Calculated properties

compound	symmetry	method	calculated band gap [eV]
C10H10Cl6N2O2U	P-1	HSE	4.36